First-principles data

compound & space group & system & functional & remark & energy of substitution [eV] \\
\hline
ScRuAl5 & P4/mmm & Co substituting for Ru, 1 in 4 & PBEsol & doubtful & 0.1 \\
Sr$_{2}$Mg$_{3}$Ag$_{2}$ & No. 12 & zinc on the magnesium site (Zn$_{Mg}$) (next to 4 Ag and 2 Mg), 1 of 12 replaced & PBEsol & - & 0.1 \\
Hf$_{2}$TaS$_{5}$Te & No. 1 & selenium on the sulfur site (Se$_{S}$) (site 2 of 5), 1 of 20 replaced & r2SCAN+rVV10 & doubtful: it includes the strain energy of another functional's geometry & 0.4 \\
AuO & I41/a & N substituting for O, 1 in 16 & r2SCAN & - & 2.4 \\
Y3AlO6 & Cmc21 & Cd substituting for Al, 1 in 4 & r2SCAN+rVV10 & doubtful: it includes the strain energy of another functional's geometry & 7.5 \\
MnAl$_{12}$ & No. 204 & lithium on the manganese site (Li$_{Mn}$), 1 of 4 replaced & PBEsol & - & 1.9 \\
hexagonal titanium diboride & - & cadmium on the titanium site (Cd$_{Ti}$), 1 of 8 replaced & MACE-MPA-0 (machine-learned potential) & - & 6.2 \\
MnFeSi2 & Fm-3m & Re substituting for Mn, 1 in 8 & SevenNet-l3i5 (machine-learned potential) & - & 1.0 \\
Pb$_{2}$CdS$_{3}$ & No. 164 & tellurium on the sulfur site (Te$_{S}$) (next to 3 Cd and 3 Pb), 1 of 27 replaced & PBEsol & - & 0.7 \\
Ga3AlP4 & I-42m & In substituting for Ga (site 2 of 2), 1 in 15 & WC & doubtful: it includes the strain energy of another functional's geometry & 0.4 \\
SiO2 & P212121 & Au substituting for Si (site 2 of 2), 1 in 16 & PET-OMat-S (machine-learned potential) & - & 11.1 \\
Ba2LaRuO6 & R-3 & V substituting for Ru, 1 in 4 & r2SCAN & not the ground state & -4.4 \\
GeSi$_{7}$C$_{7}$Sn & No. 156 & gallium on the silicon site (Ga$_{Si}$) (site 4 of 7), 1 of 21 replaced & PBEsol & doubtful: the cell isn't fully relaxed & -0.4 \\
Y$_{3}$ScIn$_{4}$N$_{8}$ & No. 8 & lead on the indium site (Pb$_{In}$) (site 3 of 4), 1 of 8 replaced & MS-B86bl & doubtful: it includes the strain energy of another functional's geometry & 1.8 \\
cubic titanium trialuminide & - & iridium on the aluminum site (Ir$_{Al}$), 1 of 24 replaced & r2SCAN+rVV10 & - & -2.2 \\
Ag4HgGe2S7 & Cc & Zn substituting for Ag (site 4 of 4), 1 in 8 & r2SCAN & - & -0.2 \\